Calculated properties

Within CCSD(T)//PBE0-D3(BJ), the gas-phase reaction Mo2O2F8 → 2 MoOF4 (remark: not checked against measurements) is found to have a ΔH_diss(298 K) of 69.1 kJ/mol.
the gas-phase reaction Al(C2H5)2(EtCp) → Al(C2H5)2 + EtCp was studied in r2SCAN-D4//PBE0-D3(BJ) (remark: not checked against measurements), where its enthalpy change for the reaction at 298 K equals 312.6 kJ/mol.
The fluorine interstitial (F_i) in CuAl [C2/m] (lattice parameter β = 125 deg) was studied in r2SCAN + defect scattering theory (remark: not checked against measurements), where its Δρ0,avg/c in the dilute limit equals 12.3 μΩ cm per at.%, its specific residual resistivity along the a axis (dilute limit) equals 14.0 μΩ cm per at.%, its residual resistivity increase per at.% of defects along [010], dilute limit equals 10.7 μΩ cm per at.% and its dilute-limit defect resistivity per at.% for current along c equals 10.8 μΩ cm per at.%.
CH3C(CH2)(CH3)NH2 adsorbed on the Rh(111) surface was studied in rev-vdW-DF2, where its q_ads (Bader) equals 0.03 e, its adsorption-induced work function shift Δφ for a surface area of 1.01 nm² per adsorbate equals -1.23 eV and its largest harmonic frequency of the adsorbed species equals 3365 cm^-1.
Within RPBE//rev-vdW-DF2, Cl atom transfer from adsorbed SiCl3F to the Si-terminated TaSi2(10-12) surface, leaving SiCl2F* (remark: not checked against measurements) is found to have a ΔE_rxn (species adsorbed separately) of -0.54 eV.
TS3 for Si–O bond cleavage in Si(OH)F2-OSiH3 (SiO2 cluster model) by aqueous HF2⁻ (2 further explicit waters, etchant at 1 mol/L, associative path; at this point: 3 H transfers) was studied in ωB97M-V/SMD//B3LYP-D4, where its Si–O(leaving group) Wiberg bond index equals 0.49, its intrinsic atomic orbital partial charge on the central silicon atom equals 1.95 e and its intrinsic atomic orbital (IAO) charge of the departing oxygen equals -0.99 e.
Within PBEsol ΔSCF on r2SCAN geometries, the bismuth-tin pair (BiSi–SnSi) in diamond cubic silicon (charge +1, atom: Bi with 3 Si at 2.60 to 2.61 Å and 1 Sn at 2.79 Å, part of the defect) (remark: such values missed their lab check, which had only other elements; one k-point can split like atoms by about 0.3 eV; the frozen core may make Bi's shifts too large) is found to have a Bi 4f core-level binding energy shift relative to substitutional Bi on the Si site in charge state +1 of -0.12 eV.
Within B3LYP-D4/C-PCM with no outer waters, the dication [AlF(H2O)5]²⁺ in water (octahedral, spin multiplicity 1) is found to have an internuclear distance between the most positively charged H and the O bonded to it of 0.972 Å, a ZPE correction of 338.4 kJ/mol and a co-ordination number of the aluminum centre of 6.
An O atom (bonded to 1 In and 3 Zn; 3.46 Å from the defect) at interstitial H (charge -1; as a hydroxyl; nearest metals Zn at 2.0 Å, Zn at 2.2 Å, Zn at 2.6 Å, In at 2.6 Å and Zn at 2.7 Å) in indium zinc oxide (amorphous, 1 In per 3 Zn) was studied in r²SCAN (remark: not checked against measurements; a learned potential made the glass; it may ionize in a larger cell; metals trap two of the electrons, and in HSE06 such forms are almost never as stable as charge +1; without the cell's charged background, about 0.2 eV higher per unit of positive charge; with the core hole its sign may differ), where its initial-state ΔBE(O 1s) vs. the O mean in the defect-free film equals -0.02 eV and its initial-state chemical shift of the O 1s XPS binding energy from the same atom's defect-free value equals -0.17 eV.
Within DD-RSH-CAM, a sulfur substitutional on oxygen (SO) in HfZrO4 (HZO) [P2_1] (ordered alloy, 2a site coordinated by 2 Zr, 1 Hf and 1 O at an average distance of 2.21 Å) (remark: a charge may not be stable) is found to have a FWHM at 300 K of the luminescence from hole capture by a centre of charge -1 of 0.56 eV.
Within rev-vdW-DF2//r2SCAN+rVV10, an inhibitor layer of methoxytrimethylsilane (bound by SiMe3(OMe) + H* → SiC3H9* + CH4O) on methylated amorphous SiO2 (a model of SiOCH), with 2.8 Si-CH3 and 1.4 OH per nm² (1.45 nm² cell) (remark: r2SCAN+rVV10 missed its lab check on layers' densities and losses; another form might fill its gaps; one patch of a glass that a learned potential made; the slab may have a lower form; this layer may not form) is found to have a ΔE_rxn per added molecule, 0 → 0.7 nm⁻² of -0.43 eV and a ΔE_rxn per added molecule, 0.7 → 1.4 nm⁻² of 0.83 eV.
The iron interstitial (Fe_i) in m-hafnium oxide (defect conc. 1E20/cm3, q = +3, 3 unpaired e⁻, directional avg., excl. free-carrier scattering) was studied in r2SCAN + T-matrix and Boltzmann transport (remark: this method missed its lab check on dopants that give free carriers; the defect's scattering is probably a little low; leaves out scattering by the defect's spin or reorientation; the host's anharmonic force constants fit less well than usual), where its κL (300 K, massless defect, IFC perturbation only) equals 10.3 W/(m K).
An O atom (bonded to 2 In and 1 Ga; 3.66 Å from the defect) at interstitial H (charge -1; as H on metal; nearest metals In at 1.9 Å, In at 2.0 Å, Ga at 3.2 Å, Ga at 3.3 Å and In at 3.3 Å) in amorphous In-Ga-Zn-O (In:Ga:Zn = 2:1:1) was studied in r²SCAN (remark: such values missed their lab check; a learned potential made the glass; usually not the lowest form at this charge), where its ¹⁷O quadrupole coupling constant (C_Q) equals 4.63 MHz and its EFG tensor asymmetry equals 0.34.
Interstitial H in C [Fd-3m] (charge 0, spin 1/2, about D3d symmetry, nucleus: C with 4 C at 1.54 to 1.56 Å, 2.53 Å from the atom with the most spin, mean of 12 alike) was studied in PBEsol on HSE06 geometries, where its ¹³C isotropic hyperfine parameter a_iso equals 5.58 MHz, its dipolar part of the ¹³C hyperfine interaction, (A∥ − A_iso)/2 equals 0.75 MHz and its N↑ − N↓ in the atom's Voronoi cell equals 0.005 electrons.
An antimony substitutional on zirconium (SbZr) in polar orthorhombic zirconia was studied in r²SCAN, where its QTAIM charge of the Sb atom with the defect in the +1 charge state equals 3.06 e and its QTAIM charge of the Sb atom with the defect in the -1 charge state equals 2.08 e.
Within r²SCAN, an O atom (bonded to 2 Ga and 1 Zn; 3.23 Å from the defect) at interstitial H (charge +1; as a hydroxyl; nearest metals In at 2.7 Å, Ga at 2.9 Å, In at 2.9 Å, Ga at 3.2 Å and Ga at 3.3 Å) in amorphous In-Ga-Zn oxide (In:Ga:Zn = 1:2:1) (remark: such values missed their lab check; a learned potential made the glass; includes a lasting rearrangement of the glass) is found to have a ¹⁷O quadrupole coupling constant (C_Q) of 5.78 MHz and an EFG tensor asymmetry of 0.79.
gaseous MoCl3(PMe3)2 (name: trichlorobis(trimethylphosphine)molybdenum) was studied in B2GP-PLYP-D3(BJ)//ωB97X-D3(BJ) (remark: not checked against measurements), where its vertical ionisation energy (VIE) equals 6.68 eV, its first adiabatic ionization energy equals 5.84 eV, its VEA equals 1.30 eV, its adiabatic electron affinity equals 1.79 eV and its vertical detachment energy of the anion equals 2.16 eV.
trisilylamine adsorbed on Mo(110), with half a layer of O in threefold hollows (2×1) (coverage 0.89 per nm², intact) was studied in r2SCAN+rVV10 (remark: at best metastable, as a reacted form is lower in r2SCAN+rVV10), where its adsorbate net charge from Bader analysis equals 0.09 e and its adsorbate-induced work-function shift, Δφ equals -0.80 eV.
Within LDA, the perovskite modification of TbScO3 (space group Pnma, zero stress, pseudocubic axes with a ≤ b ≤ c) (remark: the same calculation in PBEsol on the r2SCAN+rVV10 structure missed its lab check) is found to have an electronic contribution to the permittivity along a of 4.65, a bb component of the electronic dielectric tensor of 4.93 and a high-frequency dielectric constant along c of 4.93.
Within PBEsol + non-self-consistent spin-orbit coupling on rescaled r2SCAN geometries, a freestanding 0.49 nm (100) film of PtAl [P2_13] (at 300 K, transport along the better-conducting in-plane <100> axis, 4 atomic layers thick, two Al/Pt surfaces each cut 0.92 Å above the adjacent Al/Pt layer) (remark: not checked against measurements) is found to have a width-normalized ballistic conductance at ΔEF = -0.2 eV of 5.08 G₀/nm, a width-normalized ballistic conductance at ΔEF = -0.1 eV of 4.73 G₀/nm, a width-normalized ballistic conductance at ΔEF = +0.1 eV of 3.95 G₀/nm and a width-normalized ballistic conductance at ΔEF = +0.2 eV of 4.29 G₀/nm.
The reaction RuO4 → RuO4* (in which the surface's Si-N bond parts) at a full inhibitor layer of trichloro(propyl)silane (bound by Si(nPr)Cl3 + H* → SiC3H7Cl2* + HCl; 2.6 per nm²) on a-Si3N4 surface bearing 4.3 NH2 groups and 4.3 NH groups per nm² (simulation cell cross-section 1.16 nm²) was studied in r2SCAN+rVV10 (remark: not checked against measurements; from a constrained structure, not a true saddle; its edge-sharing tetrahedra may be unusually reactive; its electronic state is in doubt; one patch of a glass that a learned potential made; the slab has a lower form), where its transition-state energy relative to the separated reactants equals 3.54 eV, its energy barrier with respect to the adsorbed state equals 4.00 eV and its ΔETS, inhibited minus uninhibited surface, each at its best site equals 3.14 eV.
Within GGA-PBEsol, interstitial H at the coincidence interface of Si-terminated NiSi2(111) with Ti-terminated TiN(111) (solute coverage 1 atom per 0.88 nm², 7:12 coincidence cell, 10.9° rotation, TiN strained -2.8% and -2.8%) (remark: the same calculation in r2SCAN missed its lab check; an idealized interface, with no sites tried inside the TiN; the conductor would break within itself first) is found to have a ΔW_sep per solute atom (Rice-Wang), solute on the TiN fracture surface, negative for embrittlement of -0.97 eV.
Pd5ZnP [P4/mmm] (structure optimized with r2SCAN) was studied in GGA-PBEsol, where its Fermi velocity averaged over the Fermi surface equals 6.03 ×10⁵ m/s.
Within ωB97M-V/SMD//B3LYP-D4, the third intermediate in the aqueous cleavage of the Ti-O bond of Ti(OH)3-OSi(OH)3 (a cluster model of a silicate of Ti) by HF2⁻ (3 further explicit waters, etchant at 1 mol/L, a path on which the metal first binds the new group; at this point: with the bond whole and a new group other than water on the metal) is found to have a Ti–O(leaving group) Wiberg bond index of 0.09, an intrinsic atomic orbital partial charge on the central titanium atom of 1.42 e and an intrinsic atomic orbital (IAO) charge of the departing oxygen of -0.91 e.